DFT results

[transition-state theory on r²SCAN+rVV10] bare WC(0001), ending in W, reaction MoCl5 → MoCl4* + Cl* at a full inhibitor layer of aniline (bound by aniline → C6H6N* + ½ H2; 3.4 per nm²), 0.88 nm² cell, gas at 10 Pa (remark: not checked against measurements; each molecule is taken to wait as the bound ion; from a constrained structure, not a true saddle; other bonds change too; the adsorbed precursor is ionized, so this holds only at about one per cell; the top may be a constrained point on the way into the layer; with estimated vibrations): log10 of the net rate per site in s⁻¹, ignoring competing reactions (250 °C) = 2.2, log10 of the net rate per site in s⁻¹, ignoring competing reactions (400 °C) = 3.8, log10 of the net rate per site in s⁻¹, ignoring competing reactions (550 °C) = 4.0
[transition-state theory on rev-vdW-DF2//r²SCAN+rVV10] Si(110):H with one Si–H bond per top-layer atom, reaction Si-H* + BCl3 → Si-Cl* + BHCl2, A = 1.25 nm², P = 10 Pa (remark: this method missed its lab check on sticking probabilities): log10 of the net rate per site in s⁻¹, ignoring competing reactions (150 °C) = -8.4, log10 of the net rate per site in s⁻¹, ignoring competing reactions (250 °C) = -6.8, log10 of the net rate per site in s⁻¹, ignoring competing reactions (350 °C) = -5.6, log10 of the net rate per site in s⁻¹, ignoring competing reactions (450 °C) = -4.8
[transition-state theory on ωB97M-V//r²SCAN+rVV10] non-crystalline HfO2 with 6.7 surface OH groups per square nanometer, reaction [C5H13O2Si]* + Hf(MeCp)2Me(OMe) → Me* + [C5H13O2Si]Hf(MeCp)2(OMe)* (Hf(MeCp)2Me(OMe) = methoxo(methyl)bis(methylcyclopentadienyl)hafnium) at a full inhibitor layer of trimethoxy(propyl)silane (bound by Si(nPr)(OMe)3 + H* → SiC5H13O2* + CH4O; 2.5 per nm²), A = 1.19 nm², P = 10 Pa (remark: not checked against measurements; from a constrained structure, not a true saddle; one patch of a glass that a learned potential made; the final products' energy is unknown; with estimated vibrations): log10 of the net rate per site in s⁻¹, ignoring competing reactions (150 °C) = -30.8, log10 of the net rate per site in s⁻¹, ignoring competing reactions (250 °C) = -25.7, log10 of the net rate per site in s⁻¹, ignoring competing reactions (350 °C) = -22.2
[transition-state theory on optB88-vdW//r²SCAN+rVV10] Ru (0001), bare, reaction Ta(NtBu)(NMe2)3 → Ta(NtBu)(NMe2)2* + NMe2* (Ta(NtBu)(NMe2)3 = (tert-butylimido)tris(dimethylamido)tantalum) at a full inhibitor layer of (dimethylamino)trimethylsilane (bound by SiMe3(NMe2) → SiC5H14N* + ½ H2; 1.9 per nm²), less one molecule per cell,, A = 1.57 nm², P = 10 Pa (remark: not checked against measurements; an unconfirmed saddle; the product can fall back, so it assumes a further step that takes 1 s; with estimated vibrations): log10 of the net rate per site in s⁻¹, ignoring competing reactions (150 °C) = -1.4, log10 of the net rate per site in s⁻¹, ignoring competing reactions (250 °C) = -1.3, log10 of the net rate per site in s⁻¹, ignoring competing reactions (350 °C) = -3.9
[transition-state theory on r²SCAN+rVV10] Cu (111), bare, reaction HfCp(NMe2)3 → C11H22HfN3* + H* (by C-H scission; HfCp(NMe2)3 = (cyclopentadienyl)tris(dimethylamido)hafnium) at a full inhibitor layer of methanesulfonic acid (bound by MeSO3H → CH3SO3* + ½ H2; 5.4 per nm²), A = 1.48 nm², P = 10 Pa (remark: not checked against measurements; a spectator ligand has slipped on or left its metal; an unconfirmed saddle; assumes that the H is carried off; the inhibitors move aside, over an unknown barrier; the reference layer relaxed to a lower form; with estimated vibrations): log10 of the net rate per site in s⁻¹, ignoring competing reactions (150 °C) = -14.1, log10 of the net rate per site in s⁻¹, ignoring competing reactions (250 °C) = -11.9, log10 of the net rate per site in s⁻¹, ignoring competing reactions (350 °C) = -10.4
[transition-state theory on r²SCAN+rVV10] W (110), bare, reaction Hf(NMe2)4 → Hf(NMe2)3* + NMe2* (Hf(NMe2)4 = tetrakis(dimethylamido)hafnium) at a full inhibitor layer of hexamethyldisilazane (bound by SiMe3(NHSiMe3) → Si2C6H18N* + ½ H2; 2.0 per nm²), A = 1.48 nm², P = 10 Pa (remark: not checked against measurements; from a constrained structure, not a true saddle; the final products' energy is unknown; the inhibitors move aside, over an unknown barrier; with estimated vibrations): log10 of the net rate per site in s⁻¹, ignoring competing reactions (150 °C) = -41.6, log10 of the net rate per site in s⁻¹, ignoring competing reactions (250 °C) = -35.0, log10 of the net rate per site in s⁻¹, ignoring competing reactions (350 °C) = -30.5
[transition-state theory on optB88-vdW//r²SCAN+rVV10] non-crystalline SiO2 with 4.1 surface OH groups per square nanometer, reaction MoF6 → MoF5* + F* at a full inhibitor layer of acetic acid (bound by AcOH + OH* → C2H3O2* + H2O; 3.4 per nm²), less one molecule per cell,, A = 1.45 nm², P = 10 Pa (remark: not checked against measurements; an unconfirmed saddle; one patch of a glass that a learned potential made; the product can fall back, so it assumes a further step that takes 1 s; the slab has a lower form; with estimated vibrations): log10 of the net rate per site in s⁻¹, ignoring competing reactions (250 °C) = -12.4, log10 of the net rate per site in s⁻¹, ignoring competing reactions (400 °C) = -12.5, log10 of the net rate per site in s⁻¹, ignoring competing reactions (550 °C) = -12.6
[transition-state theory on optB88-vdW//r²SCAN+rVV10] non-crystalline Al2O3 with 7.2 surface OH groups per square nanometer, reaction O-H* + HfCl4 → O-HfCl3* + HCl at a full inhibitor layer of aniline (bound by aniline + OH* → C6H6N* + H2O; 4.5 per nm²), less one molecule per cell,, A = 1.11 nm², P = 10 Pa (remark: not checked against measurements; a higher saddle may lie on the way; from a constrained structure, not a true saddle; one patch of a glass that a learned potential made; the slab has a lower form; with estimated vibrations): log10 of the net rate per site in s⁻¹, ignoring competing reactions (150 °C) = 1.4, log10 of the net rate per site in s⁻¹, ignoring competing reactions (250 °C) = 2.9, log10 of the net rate per site in s⁻¹, ignoring competing reactions (350 °C) = 2.6
[transition-state theory on optB88-vdW//r²SCAN+rVV10] NH2/NH-terminated amorphous Si3N4 (4.3 NH2/nm², 4.3 NH/nm²), reaction [C5H7O2]* + HfCl4 → Cl* + [C5H7O2]HfCl3 at a full inhibitor layer of acetylacetone (enol) (bound by Hacac + NH2* → C5H7O2* + NH3; 3.4 per nm²), A = 1.16 nm², P = 10 Pa (remark: not checked against measurements; its edge-sharing tetrahedra may be unusually reactive; one patch of a glass that a learned potential made; the slab has a lower form; with estimated vibrations): log10 of the net rate per site in s⁻¹, ignoring competing reactions (150 °C) = -23.6, log10 of the net rate per site in s⁻¹, ignoring competing reactions (250 °C) = -17.5, log10 of the net rate per site in s⁻¹, ignoring competing reactions (350 °C) = -14.9
[transition-state theory on rev-vdW-DF2//r²SCAN+rVV10] O-covered TiN(111) (1 ML O in the sites the next N layer would occupy), 1/3 of the O carrying H, reaction O-H* + Hf(NMe2)4 → O-Hf(NMe2)3* + HNMe2 (Hf(NMe2)4 = tetrakis(dimethylamido)hafnium) at a full inhibitor layer of trimethoxy(propyl)silane (bound by Si(nPr)(OMe)3 + H* → SiC5H13O2* + CH4O; 1.8 per nm²), less one molecule per cell,, A = 1.62 nm², P = 10 Pa (remark: not checked against measurements; an upper limit; other bonds change too; with estimated vibrations): log10 of the net rate per site in s⁻¹, ignoring competing reactions (150 °C) = 4.1, log10 of the net rate per site in s⁻¹, ignoring competing reactions (250 °C) = 4.1, log10 of the net rate per site in s⁻¹, ignoring competing reactions (350 °C) = 4.0
[transition-state theory on optB88-vdW//r²SCAN+rVV10] disordered RuO2 layer on Ru(0001), with 3.8 OH per nm² (a model of ruthenium's native oxide), reaction MoCl5 → MoCl4* + Cl* at a full inhibitor layer of acetic acid (bound by AcOH + OH* → C2H3O2* + H2O; 3.8 per nm²), less one molecule per cell,, 1.57 nm² cell, gas at 10 Pa (remark: not checked against measurements; its electronic state is in doubt; one patch of a glass that a learned potential made; the product can fall back, so it assumes a further step that takes 1 s; the reference layer relaxed to a lower form; with estimated vibrations): log10 of the net rate per site in s⁻¹, ignoring competing reactions (250 °C) = 0.3, log10 of the net rate per site in s⁻¹, ignoring competing reactions (400 °C) = -1.2, log10 of the net rate per site in s⁻¹, ignoring competing reactions (550 °C) = -3.6
[transition-state theory on r²SCAN+rVV10] Cu2O(100) with 5.6 bridging OH per nm² (a model of copper's native oxide), reaction O-H* + HfCl4 → O-HfCl3* + HCl at a full inhibitor layer of butanethiol (bound by BuSH + OH* → C4H9S* + H2O; 5.6 per nm²), less one molecule per cell,, 1.43 nm² cell, gas at 10 Pa (remark: not checked against measurements; with estimated vibrations): log10 of the net rate per site in s⁻¹, ignoring competing reactions (150 °C) = -5.5, log10 of the net rate per site in s⁻¹, ignoring competing reactions (250 °C) = -4.6, log10 of the net rate per site in s⁻¹, ignoring competing reactions (350 °C) = -3.9
[transition-state theory on optB88-vdW//r²SCAN+rVV10] amorphous MoO3 with 4.1 OH/nm² (model of the native oxide on Mo), reaction O-H* + Ru(tmm)(CO)3 → O-Ru(CO)3(tmm·H)* (Ru(tmm)(CO)3 = tricarbonyl(trimethylenemethane)ruthenium), A = 1.46 nm², P = 10 Pa (remark: r2SCAN+rVV10 missed its lab check on sticking probabilities; one patch of a glass that a learned potential made; the product can fall back, so it assumes a further step that takes 1 s): log10 of the net rate per site in s⁻¹, ignoring competing reactions (150 °C) = -0.3, log10 of the net rate per site in s⁻¹, ignoring competing reactions (250 °C) = -0.9, log10 of the net rate per site in s⁻¹, ignoring competing reactions (350 °C) = -2.8, log10 of the net rate per site in s⁻¹, ignoring competing reactions (450 °C) = -4.2
[transition-state theory on optB88-vdW//r²SCAN+rVV10] non-crystalline TiO2 with 4.1 surface OH groups per square nanometer, reaction O-H* + Ru(tmm)(CO)3 → O-Ru(CO)3(tmm·H)* (Ru(tmm)(CO)3 = tricarbonyl(trimethylenemethane)ruthenium) at a full inhibitor layer of trimethoxy(propyl)silane (bound by Si(nPr)(OMe)3 + H* → SiC5H13O2* + CH4O; 2.0 per nm²), less one molecule per cell,, A = 1.46 nm², P = 10 Pa (remark: not checked against measurements; one patch of a glass that a learned potential made; the product can fall back, so it assumes a further step that takes 1 s; with estimated vibrations): log10 of the net rate per site in s⁻¹, ignoring competing reactions (150 °C) = -4.2, log10 of the net rate per site in s⁻¹, ignoring competing reactions (250 °C) = -5.4, log10 of the net rate per site in s⁻¹, ignoring competing reactions (350 °C) = -6.8
[transition-state theory on optB88-vdW//r²SCAN+rVV10] Co(0001)-(1×1)-H with H in fcc sites, reaction aniline → C6H6N* + H* (by C-H scission), A = 0.84 nm², P = 10 Pa (remark: r2SCAN+rVV10 missed its lab check on sticking probabilities; assumes that the H is carried off; with estimated vibrations): log10 of the net rate per site in s⁻¹, ignoring competing reactions (150 °C) = -20.8, log10 of the net rate per site in s⁻¹, ignoring competing reactions (250 °C) = -17.0, log10 of the net rate per site in s⁻¹, ignoring competing reactions (350 °C) = -14.4, log10 of the net rate per site in s⁻¹, ignoring competing reactions (450 °C) = -12.5
[transition-state theory on ωB97M-V//r²SCAN+rVV10] m-ZrO2(-111) hydroxylated with 4.5 bridging OH nm⁻², reaction C4H9S* → C4H8 + S* + H* at a full inhibitor layer of butanethiol (bound by BuSH + OH* → C4H9S* + H2O; 3.0 per nm²), 1.33 nm² periodic slab model (remark: r2SCAN+rVV10 missed its lab check on layers' densities and losses; the loss may only thin the layer; with estimated vibrations): log10 of the net rate per site in s⁻¹, ignoring competing reactions (150 °C) = -15.5, log10 of the net rate per site in s⁻¹, ignoring competing reactions (250 °C) = -10.0, log10 of the net rate per site in s⁻¹, ignoring competing reactions (350 °C) = -6.3, log10 of the net rate per site in s⁻¹, ignoring competing reactions (450 °C) = -3.6
[transition-state theory on optB88-vdW//r²SCAN+rVV10] Mo (110), bare, reaction SiMe2(C2H4CF3)(NMe2) → C7H15F3NSi* + H* (by C-H scission; SiMe2(C2H4CF3)(NMe2) = (dimethylamino)dimethyl(3,3,3-trifluoropropyl)silane), A = 1.12 nm², P = 10 Pa (remark: r2SCAN+rVV10 missed its lab check on sticking probabilities; assumes that the H is carried off): log10 of the net rate per site in s⁻¹, ignoring competing reactions (150 °C) = 4.3, log10 of the net rate per site in s⁻¹, ignoring competing reactions (250 °C) = 4.2, log10 of the net rate per site in s⁻¹, ignoring competing reactions (350 °C) = 3.9, log10 of the net rate per site in s⁻¹, ignoring competing reactions (450 °C) = 3.2
[transition-state theory on optB88-vdW//r²SCAN+rVV10] clean p(2×2)-reconstructed Ge(100) surface with asymmetric dimers, reaction SiCl4 → SiCl3* + Cl*, A = 1.28 nm², P = 10 Pa (remark: r2SCAN+rVV10 missed its lab check on sticking probabilities; a lower path may exist; the product can fall back, so it assumes a further step that takes 1 s; with estimated vibrations): log10 of the net rate per site in s⁻¹, ignoring competing reactions (150 °C) = 0.3, log10 of the net rate per site in s⁻¹, ignoring competing reactions (250 °C) = 0.5, log10 of the net rate per site in s⁻¹, ignoring competing reactions (350 °C) = 0.3, log10 of the net rate per site in s⁻¹, ignoring competing reactions (450 °C) = -1.2